Simulation summary

formula  space group  system  experimental value  theory  remark  result
Pb3GeO8  P-4m2, no. 115  -  -  PBEsol  doubtful: two programs disagree under PBEsol  lowest optical phonon at the zone centre (negative if imaginary) -132.4 cm⁻¹
TaIr2Cu  I4/mmm, no. 139  +1.6% (001) biaxial strain  -  r2SCAN  -  strain normal to the (001) plane -2.221 %
Y2ScCu3O6  C2/m, no. 12  -  -  r2SCAN  -  lowest optical phonon at the zone centre (negative if imaginary) 41.86 cm⁻¹; mean electronic relative permittivity 4.913; long-wavelength refractive index (mean over directions) 2.217
YZnGa3  I4mm  -  -  r2SCAN  -  resistivity times mean free path, ρλ (along c) 50.57 10⁻¹⁶ Ω m²
MnCo2Al3  P4/mmm, no. 123  -  -  SOGGA  -  volume 11.6 Å³ per atom
magnesium nitride  R-3c, no. 167  uniaxially strained by +1% along [0001], zero transverse strain  unstrained Mg3N2 (anti-bixbyite, Ia-3): band gap = 2.8 eV  DD-PBE0  -  theoretical smallest direct gap 2.342 eV
Al4PAsSb2  P-4m2  -  -  r2SCAN  without LO-TO splitting  highest zone-center phonon frequency 402 cm⁻¹
BeCuAgSnTe4  I-4  -  -  HSE06  -  highest zone-centre vibration of the computed cell 455.8 cm⁻¹; energy of mixing from BeCu2SnTe4 and BeAg2SnTe4 in the I-42m structure 4.412 meV/atom
CoGa2Al6  P-62m, no. 189  -  -  SevenNet-0 (machine-learned potential)  doubtful: it relaxed to a cell whose proportions differ from the given one's by over 8%; without LO-TO splitting  highest zone-center phonon frequency 286 cm⁻¹
TaV2C2  R-3m, no. 166  -  -  TM  -  formation energy -0.59 eV per atom
Cs2LiGaCl6  P-3m1, no. 164  -  -  HSE06  -  theoretical band gap 4.94 eV
AuGaTe2  P1, no. 1  -0.5% (001) biaxial strain  -  M08-SO  -  theoretical band gap 2.54 eV